At the transition-state theory on r2SCAN+rVV10 level, the reaction [C5H14NSi]* + Cu(hfac)2 → hfac* + [C5H14NSi]Cu(hfac)* (Cu(hfac)2 = bis(hexafluoroacetylacetonato)copper) at a full inhibitor layer of (dimethylamino)trimethylsilane (bound by SiMe3(NMe2) → SiC5H14N* + ½ H2; 1.9 per nm²) on bare Ru(0001) (1.57 nm² cell, gas at 10 Pa) (remark: not checked against measurements; from a constrained structure, not a true saddle; the adsorbed precursor is ionized, so this holds only at about one per cell; with estimated vibrations) shows a log10 of the prefactor of the reaction from the adsorbed state in s⁻¹ (250 °C) of 10.6 and a log10 of the rate constant of the reaction from the adsorbed state in s⁻¹ (250 °C) of 4.4. At the transition-state theory on r2SCAN+rVV10 level, the reaction Mo(cht)(CO)3 → Mo(cht)(CO)2* + CO* (Mo(cht)(CO)3 = tricarbonyl(cycloheptatriene)molybdenum) at a full inhibitor layer of butylphosphonic acid (bound by BuPO3H2 → PC4H10O3* + ½ H2; 5.4 per nm²) on bare W(110) surface (in-plane cell area 1.48 nm², pressure of the gas 10 Pa) (remark: not checked against measurements; a structure isn't fully relaxed; from a constrained structure, not a true saddle; with estimated vibrations) shows a log10 of the prefactor of the reaction from the adsorbed state in s⁻¹ (250 °C) of 9.7 and a log10 of the rate constant of the reaction from the adsorbed state in s⁻¹ (250 °C) of -71.7. At the transition-state theory on r2SCAN+rVV10 level, the reaction Mo(MeCp)(CO)2(NO) → O* + C8H7MoNO2* (Mo(MeCp)(CO)2(NO) = dicarbonyl(methylcyclopentadienyl)(nitrosyl)molybdenum) at a full inhibitor layer of butanethiol (bound by BuSH → C4H9S* + ½ H2; 5.6 per nm²) on clean TiN(100) (in-plane cell area 1.78 nm², pressure of the gas 10 Pa) (remark: not checked against measurements; a structure isn't fully relaxed; from a constrained structure, not a true saddle; the inhibitors move aside, over an unknown barrier; the reference layer relaxed to a lower form; the top may be a constrained point on the way into the layer; with estimated vibrations) shows a log10 of the prefactor of the reaction from the adsorbed state in s⁻¹ (250 °C) of 10.5 and a log10 of the rate constant of the reaction from the adsorbed state in s⁻¹ (250 °C) of -46.0. At the transition-state theory on r2SCAN+rVV10 level, the reaction N-H* + HfCl4 → N-HfCl3* + HCl at a full inhibitor layer of aniline (bound by aniline + NH2* → C6H6N* + NH3; 3.8 per nm²), less one molecule per cell, on aminated m-HfO₂(001) slab carrying bridge-bonded NH₂ (3.8 nm⁻²) and bridge-bonded OH (3.8 nm⁻²) (in-plane cell area 1.06 nm², pressure of the gas 10 Pa) (remark: not checked against measurements; the slab has a lower form; with estimated vibrations) shows a log10 of the prefactor of the reaction from the adsorbed state in s⁻¹ (250 °C) of 13.1 and a log10 of the rate constant of the reaction from the adsorbed state in s⁻¹ (250 °C) of 0.0.